{"compound": "the gas-phase oxidative addition Ru(C6H6) + CH4 → RuH(C6H6)(CH3)", "method": "ωB97X-D3(BJ)", "Hirshfeld charge on Ru in the product [e]": 0.33}
{"compound": "gas-phase oxidative addition Ru(CH3)Cp(CO) + CH3CH2I → Ru(C2H5)(CH3)CpI(CO)", "method": "ωB97X-D3(BJ)", "Hirshfeld charge on Ru in the product [e]": 0.38}